Calculated properties

According to HSE06 on r2SCAN geometries, a Zn atom (bonded to 5 O; 2.50 Å from the defect) at interstitial H (charge -1; as a hydroxyl; nearest metals Zn at 2.3 Å, Zn at 2.4 Å, Zn at 2.5 Å, Zn at 2.5 Å and Zn at 2.5 Å) in a-InZnO (In:Zn = 1:3) (remark: such values missed their lab check; a learned potential made the glass; it may ionize in a larger cell; metals trap two of the electrons, and in HSE06 such forms are almost never as stable as charge +1) has a quadrupole coupling C_Q of ⁶⁷Zn of 19.4 MHz. According to r2SCAN, a Zn atom (bonded to 3 O; to 4 O without the defect; 2.49 Å from the defect) at interstitial H (charge -1; as a hydroxyl; nearest metals Zn at 2.5 Å, Ga at 2.5 Å, Ga at 2.6 Å, Zn at 2.9 Å and Ga at 3.1 Å) in a-In–Ga–Zn–O with cation ratio In:Ga:Zn = 1:2:1 (remark: such values missed their lab check; a learned potential made the glass; it may ionize in a larger cell; metals trap two of the electrons, and in HSE06 such forms are almost never as stable as charge +1; includes a lasting rearrangement of the glass) has a quadrupole coupling C_Q of ⁶⁷Zn of 23.9 MHz and a field-gradient asymmetry η of 0.68. At the r2SCAN level, a Zn atom (bonded to 4 O at 1.92 to 1.99 Å) in a-In–Ga–Zn–O with cation ratio In:Ga:Zn = 5:1:6 (quenched, defect-free, sample ID 5) (remark: such values missed their lab check; a learned potential made the glass) shows a quadrupole coupling C_Q of ⁶⁷Zn of 20.5 MHz and a field-gradient asymmetry η of 0.60. According to HSE06 on r2SCAN geometries, a Zn atom (bonded to 3 O and 1 H; to 4 O without the defect; 1.90 Å from the defect) at interstitial H (charge -1; as H on metal; nearest metals Ga at 1.6 Å, Zn at 1.9 Å, Ga at 3.0 Å, Ga at 3.3 Å and Ga at 3.6 Å) in a-GaZnO (Ga:Zn = 2:1) (remark: such values missed their lab check; a learned potential made the glass; usually not the lowest form at this charge; includes a lasting rearrangement of the glass) has a quadrupole coupling C_Q of ⁶⁷Zn of 35.5 MHz. At the LAK on r2SCAN geometries level, a Zn atom (bonded to 4 O; 3.07 Å from the defect) at interstitial H (charge -1; as H on metal; nearest metals Zn at 1.6 Å, Ga at 2.2 Å, Ga at 2.6 Å, Ga at 3.0 Å and Zn at 3.1 Å) in a-In–Ga–Zn–O with cation ratio In:Ga:Zn = 1:1:4 (remark: such values missed their lab check; a learned potential made the glass; usually not the lowest form at this charge; includes a lasting rearrangement of the glass) shows a quadrupole coupling C_Q of ⁶⁷Zn of 19.8 MHz. At the HSE06 on r2SCAN geometries level, a Zn atom (bonded to 4 O at 1.95 to 2.13 Å) in amorphous InGaZnO4 cooled from the melt at 3 K/ps (quenched, defect-free, sample ID 6) (remark: such values missed their lab check; a learned potential made the glass) shows a quadrupole coupling C_Q of ⁶⁷Zn of -19.4 MHz. According to HSE06 on r2SCAN geometries, a Zn atom (bonded to 4 O; 2.86 Å from the defect) at an O vacancy (charge +2; the missing O was bonded to 1 In and 3 Zn; nearest metals Zn at 2.0 Å, Zn at 2.0 Å, In at 2.4 Å, Zn at 2.5 Å and Zn at 2.9 Å) in a-In–Ga–Zn–O with cation ratio In:Ga:Zn = 1:3:6 (remark: such values missed their lab check; a learned potential made the glass) has a quadrupole coupling C_Q of ⁶⁷Zn of -32.6 MHz. According to HSE06 on r2SCAN geometries, a Zn atom (bonded to 4 O at 1.90 to 2.06 Å) in a-In–Ga–Zn–O with cation ratio In:Ga:Zn = 4:1:1 (quenched, defect-free, sample ID 5) (remark: such values missed their lab check; a learned potential made the glass) has a quadrupole coupling C_Q of ⁶⁷Zn of -23.3 MHz. At the LAK on r2SCAN geometries level, a Zn atom (bonded to 5 O; to 4 O without the defect; 3.49 Å from the defect) at an O vacancy (charge 0; the missing O was bonded to 3 In; nearest metals In at 1.3 Å, In at 1.7 Å, In at 3.4 Å, Zn at 3.5 Å and In at 3.5 Å) in a-InZnO (In:Zn = 2:1) (remark: such values missed their lab check; a learned potential made the glass; the structure isn't a minimum in HSE06; it may ionize in a larger cell; includes a lasting rearrangement of the glass) shows a quadrupole coupling C_Q of ⁶⁷Zn of -20.8 MHz. According to LAK on r2SCAN geometries, a Zn atom (bonded to 4 O; 3.93 Å from the defect) at an O vacancy holding one H (charge +1; as H on metal; the missing O was bonded to 2 In and 2 Zn; nearest metals Zn at 2.0 Å, In at 2.1 Å, Zn at 2.1 Å, In at 2.5 Å and Zn at 2.9 Å) in a-InZnO (In:Zn = 1:2) (remark: such values missed their lab check; a learned potential made the glass) has a quadrupole coupling C_Q of ⁶⁷Zn of 31.8 MHz. According to r2SCAN, a Zn atom (bonded to 5 O at 1.92 to 2.35 Å) in a-In–Ga–Zn–O with cation ratio In:Ga:Zn = 5:1:3 (quenched, defect-free, sample ID 5) (remark: such values missed their lab check; a learned potential made the glass) has a quadrupole coupling C_Q of ⁶⁷Zn of -17.6 MHz and a field-gradient asymmetry η of 0.70. According to r2SCAN, a Zn atom (bonded to 4 O; 3.95 Å from the defect) at an O vacancy holding one H (charge +1; as H on metal; the missing O was bonded to 4 Zn; nearest metals Zn at 1.9 Å, Zn at 2.0 Å, Zn at 2.1 Å, Zn at 3.1 Å and Zn at 3.1 Å) in amorphous In-Zn oxide (In:Zn = 1:5) (remark: such values missed their lab check; a learned potential made the glass) has a quadrupole coupling C_Q of ⁶⁷Zn of 23.3 MHz and a field-gradient asymmetry η of 0.58. At the r2SCAN level, a Zn atom (bonded to 4 O; 3.38 Å from the defect) (the lower in coupling of 2 such) at an O vacancy holding one H (charge +1; as H on metal; the missing O was bonded to 1 Ga and 2 Zn; nearest metals Ga at 1.8 Å, Zn at 1.9 Å, Zn at 2.4 Å, Zn at 3.3 Å and Zn at 3.4 Å) in a-GaZnO (Ga:Zn = 1:2) (remark: such values missed their lab check; a learned potential made the glass) shows a quadrupole coupling C_Q of ⁶⁷Zn of -16.7 MHz and a field-gradient asymmetry η of 0.80. At the r2SCAN level, a Zn atom (bonded to 4 O; 3.10 Å from the defect) at interstitial H (charge +1; as a hydroxyl; nearest metals Ga at 2.5 Å, In at 2.5 Å, Ga at 2.8 Å, Zn at 2.9 Å and In at 2.9 Å) in a-In–Ga–Zn–O with cation ratio In:Ga:Zn = 2:1:3 (remark: such values missed their lab check; a learned potential made the glass) shows a quadrupole coupling C_Q of ⁶⁷Zn of 12.3 MHz and a field-gradient asymmetry η of 0.39. At the HSE06 on r2SCAN geometries level, a Zn atom (bonded to 4 O at 1.91 to 2.09 Å) in a-GaZnO (Ga:Zn = 1:5) (quenched, defect-free, sample ID 5) (remark: such values missed their lab check; a learned potential made the glass) shows a quadrupole coupling C_Q of ⁶⁷Zn of -25.5 MHz. According to LAK on r2SCAN geometries, a Zn atom (bonded to 5 O; to 4 O without the defect; 2.50 Å from the defect) at interstitial H (charge +1; as a hydroxyl; nearest metals Zn at 2.5 Å, Ga at 2.5 Å, Zn at 2.5 Å, Zn at 2.6 Å and Ga at 2.8 Å) in a-GaZnO (Ga:Zn = 1:1) (remark: such values missed their lab check; a learned potential made the glass; includes a lasting rearrangement of the glass) has a quadrupole coupling C_Q of ⁶⁷Zn of -15.3 MHz. At the r2SCAN level, a Zn atom (bonded to 5 O at 1.90 to 2.37 Å) in a-In–Ga–Zn–O with cation ratio In:Ga:Zn = 2:3:1 (quenched, defect-free, sample ID 3) (remark: such values missed their lab check; a learned potential made the glass) shows a quadrupole coupling C_Q of ⁶⁷Zn of -23.2 MHz and a field-gradient asymmetry η of 0.49. According to LAK on r2SCAN geometries, a Zn atom (bonded to 4 O; 3.97 Å from the defect) at interstitial H (charge +1; as a hydroxyl; nearest metals Ga at 2.4 Å, Ga at 2.4 Å, Ga at 2.6 Å, Zn at 2.7 Å and Zn at 3.1 Å) in a-GaZnO (Ga:Zn = 5:1) (remark: such values missed their lab check; a learned potential made the glass) has a quadrupole coupling C_Q of ⁶⁷Zn of -16.8 MHz. According to HSE06 on r2SCAN geometries, a Zn atom (bonded to 5 O; 3.93 Å from the defect) at an O vacancy (charge 0; the missing O was bonded to 2 In and 2 Zn; nearest metals In at 1.6 Å, In at 1.8 Å, Zn at 2.3 Å, Zn at 2.5 Å and Zn at 3.2 Å) in a-In–Ga–Zn–O with cation ratio In:Ga:Zn = 3:1:1 (remark: such values missed their lab check; a learned potential made the glass; includes a lasting rearrangement of the glass) has a quadrupole coupling C_Q of ⁶⁷Zn of -16.4 MHz. At the r2SCAN level, a Zn atom (bonded to 4 O at 1.94 to 2.02 Å) in amorphous In-Zn oxide (In:Zn = 1:1) (defect-free, quenched sample 6) (remark: such values missed their lab check; a learned potential made the glass) shows a quadrupole coupling C_Q of ⁶⁷Zn of 19.2 MHz and a field-gradient asymmetry η of 0.28. According to LAK on r2SCAN geometries, a Zn atom (bonded to 4 O; to 5 O without the defect; 2.61 Å from the defect) at an O vacancy (charge 0; the missing O was bonded to 2 In, 1 Ga and 1 Zn; nearest metals In at 1.4 Å, Ga at 1.7 Å, In at 2.5 Å, Zn at 2.6 Å and In at 3.5 Å) in a-In–Ga–Zn–O with cation ratio In:Ga:Zn = 10:1:1 (remark: such values missed their lab check; a learned potential made the glass) has a quadrupole coupling C_Q of ⁶⁷Zn of -21.4 MHz. At the r2SCAN level, a Zn atom (bonded to 4 O; to 5 O without the defect; 2.44 Å from the defect) at an O vacancy (charge +2; the missing O was bonded to 1 In, 2 Ga and 1 Zn; nearest metals In at 2.3 Å, Zn at 2.4 Å, Ga at 2.6 Å, Ga at 2.7 Å and Ga at 3.1 Å) in amorphous In-Ga-Zn oxide (In:Ga:Zn = 3:2:1) (remark: such values missed their lab check; a learned potential made the glass) shows a quadrupole coupling C_Q of ⁶⁷Zn of -22.9 MHz and a field-gradient asymmetry η of 0.75. According to HSE06 on r2SCAN geometries, a Zn atom (bonded to 4 O; 3.73 Å from the defect) at an O vacancy with one H 3.9 Å away (charge -1; as H on metal; the missing O was bonded to 2 Ga and 1 Zn; the metals nearest to the vacant site are Zn at 1.2 Å, Ga at 1.8 Å, Ga at 2.2 Å, Zn at 3.1 Å and Zn at 3.6 Å) in a-In–Ga–Zn–O with cation ratio In:Ga:Zn = 1:3:2 (remark: such values missed their lab check; a learned potential made the glass; metals trap two of the electrons, and in HSE06 such forms are almost never as stable as charge +1; includes a lasting rearrangement of the glass; the sign means little, as η is near 1) has a quadrupole coupling C_Q of ⁶⁷Zn of -23.5 MHz. At the HSE06 on r2SCAN geometries level, a Zn atom (bonded to 5 O at 1.96 to 2.26 Å) in a-In–Ga–Zn–O with cation ratio In:Ga:Zn = 1:4:1 (quenched, defect-free, sample ID 8) (remark: such values missed their lab check; a learned potential made the glass) shows a quadrupole coupling C_Q of ⁶⁷Zn of -29.6 MHz. At the r2SCAN level, a Zn atom (bonded to 4 O; 3.42 Å from the defect) at an O vacancy (charge +2; the missing O was bonded to 2 In, 1 Ga and 1 Zn; nearest metals In at 1.9 Å, Ga at 2.0 Å, In at 2.6 Å, In at 2.9 Å and Zn at 3.2 Å) in amorphous In-Ga-Zn oxide (In:Ga:Zn = 3:1:2) (remark: such values missed their lab check; a learned potential made the glass; includes a lasting rearrangement of the glass; the sign means little, as η is near 1) shows a quadrupole coupling C_Q of ⁶⁷Zn of 5.2 MHz and a field-gradient asymmetry η of 0.91. According to HSE06 on r2SCAN geometries, a Zn atom (bonded to 5 O; 2.94 Å from the defect) at an O vacancy holding one H (charge +1; as H on metal; the missing O was bonded to 3 In; nearest metals In at 2.0 Å, In at 2.3 Å, In at 2.3 Å, Zn at 3.0 Å and In at 3.4 Å) in amorphous In-Zn oxide (In:Zn = 5:1) (remark: such values missed their lab check; a learned potential made the glass) has a quadrupole coupling C_Q of ⁶⁷Zn of 13.7 MHz.